First-principles data

Crystal	Space group	Case	Theory	Remark	Result
monoclinic HfO2	P21/c	Sc on Hf's site next to Sn on Hf's site	HSE06	-	metastable (2−/3−) thermodynamic transition level above the valence band edge 4.45 eV; metastable (2−/3−) thermodynamic transition level below the conduction band edge 1.24 eV
α-aluminum(III) oxide	-	Si_Al-Ga_Al complex	HSE06	some electrons of Ga_Al–Si_Al(-3) may be the host's own	metastable (2−/3−) thermodynamic transition level above the valence band edge 6.92 eV; metastable (2−/3−) thermodynamic transition level below the conduction band edge 1.19 eV
HfZrO4	Pc	Sc on Hf's site next to Ta on Hf's site, an ordered alloy	HSE06	some electrons of Sc_Hf–Ta_Hf(-4) may be the host's own	metastable (3−/4−) thermodynamic transition level above the valence band edge 5.12 eV; metastable (3−/4−) thermodynamic transition level below the conduction band edge 0.46 eV